When Zn impurity at the Σ9 (114)[1-10] symmetric tilt grain boundary in body-centered cubic W (solute swapped for a W atom 1.4 Å from the plane of the boundary, one per 0.85 nm² of boundary area) is calculated with r²SCAN (remark: this method missed its lab check), the segregation energy from substitutional solution in bulk tungsten (negative when the solute is bound) is -0.47 eV.